| Crystal | Method | Remark | Result |
|---|---|---|---|
| amorphous Si24Te76 | r2SCAN with HSE06's shift | a learned potential made the glass; this method failed a lab check: Tauc gap, between like materials | computed Tauc gap 0.957 eV |
| a-Te-Ge-Se-Sb (21 at.% Ge, 19 at.% Se and 15 at.% Sb, balance Te) | r²SCAN | a learned potential made the glass | static dielectric constant 23.5 |
| amorphous hafnium aluminum magnesium oxide (Hf<sub>0.57</sub>Al<sub>0.23</sub>Mg<sub>0.2</sub>O<sub>1.685</sub>) | r²SCAN | a learned potential made the glass | static dielectric constant 15.2 |
| a-Te-Se-Ge (35 at.% Se and 20 at.% Ge, balance Te) | r²SCAN | a learned potential made the glass | static dielectric constant 17.7 |
| a-Te-Ge-As-Sb (35 at.% Ge, 15 at.% As and 13 at.% Sb, balance Te) | r2SCAN with HSE06's shift | a learned potential made the glass | refractive index at 1550 nm 4.915 |
| a-SiMgON (32.6 at.% Si, 3.6 at.% Mg, 53.6 at.% O and 10.2 at.% N) | r2SCAN with HSE06's shift | a learned potential made the glass | computed Tauc gap 6.27 eV; refractive index at 633 nm 1.597 |
| a-HfLuON (25.9 at.% Hf, 10.6 at.% Lu, 55.3 at.% O and 8.3 at.% N) | r2SCAN with HSE06's shift | a learned potential made the glass | computed Tauc gap 4.23 eV; refractive index at 633 nm 2.147 |
| a-H-C-Si-O (37 at.% C, 7 at.% Si and 6 at.% O, balance H, ρ = 1.902 g/cm³) | r2SCAN+rVV10 | a learned potential made the glass | Young's modulus 85.8 GPa; mean bond length 1.623 Å; formation energy -0.237 eV/atom; pressure 6.4 GPa |
| a-SiYON (37.8 at.% Si, 2.8 at.% Y, 18.4 at.% O and 41 at.% N) | r²SCAN | a learned potential made the glass | static dielectric constant 7.93 |
| a-S-Sb-Se-Ge (35 at.% Sb, 8 at.% Se and 7 at.% Ge, balance S) | r2SCAN with HSE06's shift | a learned potential made the glass; this method failed a lab check: Tauc gap, between like materials | computed Tauc gap 1.79 eV |
| a-Se-Ge-Sb (24 at.% Ge and 20 at.% Sb, balance Se) | r2SCAN+rVV10 | a learned potential made the glass | density 4.837 g/cm³; Young's modulus 20.8 GPa; mean coordination 2.71; mean bond length 2.518 Å; formation energy -0.160 eV/atom |
| amorphous Sb30S70 | r²SCAN | a learned potential made the glass | static dielectric constant 13.8 |